DFT results

Formula; Symmetry; Functional; Result; measured
LuPd2Pt; P4/mmm; r²SCAN; "theoretical density 14.57 g/cm³; formation energy ΔEcp relative to the most competing phases -5 meV atom⁻¹; cohesive energy (E_coh) 5.55 eV per atom; DOS at the Fermi level 0.51 per eV per atom"; -
Heusler SnTiRu2; -; r²SCAN; "theoretical density 10.02 g/cm³; formation energy ΔEcp relative to the most competing phases -137 meV atom⁻¹; cohesive energy (E_coh) 5.78 eV per atom"; -
LiZrSe2; P-3m1; r²SCAN+rVV10; "theoretical density 5.34 g/cm³; formation energy ΔEcp relative to the most competing phases 16 meV atom⁻¹; cohesive energy (E_coh) 4.81 eV per atom; DOS at the Fermi level 0.39 per eV per atom"; -
GaSiAsP2; #62; r²SCAN; "theoretical density 3.69 g/cm³; cohesive energy (E_coh) 3.69 eV per atom"; -
BiKTe2; #141; rev-vdW-DF2; theoretical density 5.83 g/cm³; -
CaGeSb2; #123; r²SCAN; "theoretical density 5.86 g/cm³; formation energy ΔEcp relative to the most competing phases 262 meV atom⁻¹; cohesive energy (E_coh) 3.05 eV per atom; DOS at the Fermi level 0.56 per eV per atom"; -
Co3Ge2Si; #191; r²SCAN+rVV10; "theoretical density 7.44 g/cm³; formation energy ΔEcp relative to the most competing phases 144 meV atom⁻¹; cohesive energy (E_coh) 4.76 eV per atom; DOS at the Fermi level 0.33 per eV per atom"; -
Cd5Te4Cl2; #15; r²SCAN+rVV10; "theoretical density 5.44 g/cm³; cohesive energy (E_coh) 2.50 eV per atom"; -
barium orthotitanate; #42; r²SCAN; "theoretical density 5.96 g/cm³; formation energy ΔEcp relative to the most competing phases 15 meV atom⁻¹; cohesive energy (E_coh) 6.15 eV per atom"; Ba2TiO4 (P21/c): density = 5.3 g/cm³ (pycnometric)
NiFeP2; #11; GGA-PBEsol; "theoretical density 6.45 g/cm³; DOS at the Fermi level 0.58 per eV per atom"; -
Li2Si5O11; #14; r²SCAN+rVV10; "theoretical density 2.27 g/cm³; cohesive energy (E_coh) 6.19 eV per atom"; -
ZrYH6; #200; r²SCAN; "theoretical density 4.92 g/cm³; formation energy ΔEcp relative to the most competing phases 102 meV atom⁻¹; cohesive energy (E_coh) 3.47 eV per atom; DOS at the Fermi level 0.20 per eV per atom"; -
RuBa2H6; #225; r²SCAN; "theoretical density 4.89 g/cm³; cohesive energy (E_coh) 3.38 eV per atom"; -
parascandolaite (potassium magnesium trifluoride); -; rev-vdW-DF2; "theoretical density 3.10 g/cm³; formation energy ΔEcp relative to the most competing phases -22 meV atom⁻¹"; density = 3.2 g/cm³
In3HgPd4; #123; GGA-PBEsol; "theoretical density 11.79 g/cm³; DOS at the Fermi level 0.34 per eV per atom"; -
ZnCsH3; #71; r²SCAN+rVV10; "theoretical density 3.17 g/cm³; formation energy ΔEcp relative to the most competing phases 21 meV atom⁻¹; cohesive energy (E_coh) 2.13 eV per atom"; -
Pa2CuSi3; P-6m2; r²SCAN; "theoretical density 9.19 g/cm³; cohesive energy (E_coh) 5.64 eV per atom; DOS at the Fermi level 0.91 per eV per atom"; -
Sr2Tl2O3; #166; r²SCAN; "theoretical density 7.44 g/cm³; formation energy ΔEcp relative to the most competing phases 0 meV atom⁻¹; cohesive energy (E_coh) 4.33 eV per atom"; -
ScIrGe; Pnma; r²SCAN; "theoretical density 10.30 g/cm³; formation energy ΔEcp relative to the most competing phases -68 meV atom⁻¹; cohesive energy (E_coh) 6.05 eV per atom; DOS at the Fermi level 0.24 per eV per atom"; -
LaCa5Li15F28; #99; r²SCAN; "theoretical density 3.19 g/cm³; cohesive energy (E_coh) 4.86 eV per atom"; -
CeNaKTeO6; #146; r²SCAN+rVV10; "theoretical density 4.61 g/cm³; formation energy ΔEcp relative to the most competing phases 122 meV atom⁻¹; cohesive energy (E_coh) 4.76 eV per atom"; -
potassium calcium iodide; #148; r²SCAN+rVV10; "theoretical density 3.49 g/cm³; formation energy ΔEcp relative to the most competing phases 34 meV atom⁻¹; cohesive energy (E_coh) 3.26 eV per atom"; KCaI3 (Cmcm): density = 3.81 g/cm³
LiSi2N3; Cmc21; r²SCAN+rVV10; "theoretical density 3.02 g/cm³; formation energy ΔEcp relative to the most competing phases -110 meV atom⁻¹; cohesive energy (E_coh) 5.65 eV per atom"; -
Al2Ca3As4; #15; r²SCAN+rVV10; "theoretical density 3.66 g/cm³; formation energy ΔEcp relative to the most competing phases -23 meV atom⁻¹; cohesive energy (E_coh) 4.08 eV per atom"; density = 3.71 g/cm³ (X-ray density, X-ray diffraction)